formula & space group & functional & remark & result \\
\hline
Ru4B & #187 & r2SCAN meta-GGA & - & volume 12.2 Å³ per atom \\
Sc5Ge2 & #15 & r2SCAN meta-GGA & the magnetic order is undecided & largest atomic moment 0.30 μB; magnetisation 0.00 T; size of the spin polarisation at Fermi level 0.00 %; lead of parallel spins over the best other order -3 meV per magnetic atom \\
Sc3BSe6 & #12 & r²SCAN+rVV10 & - & volume 23.4 Å³ per atom \\
ScOsO4 & #14 & r2SCAN meta-GGA & - & shear modulus 79 GPa; Young's modulus 208 GPa \\
ordered AlTa0.25Nb0.75O4 & #6 & r2SCAN meta-GGA & - & density 4.85 g/cm³; energy above competing phases 2 meV/atom; cohesive energy 6.75 eV/atom \\
Fr2HgO2 & I4/mmm & r2SCAN meta-GGA & - & volume 30.2 Å³ per atom \\
Zr3NbWMoB2N4 & Amm2 & r2SCAN meta-GGA & - & energy of formation -1.32 eV per atom \\
(60-1) GaSn3Sb surface & #12 & r²SCAN+rVV10 & - & work function 4.45 eV \\